DFT results

Within PBEsol+DMFT, MoPd3 (space group I4/mmm) is found to have a max. long-lived d moment (PM state) of 0.478 Bohr magnetons, a largest instantaneous d-shell moment m_inst of 1.924 Bohr magnetons and a m*/m_band of 1.315.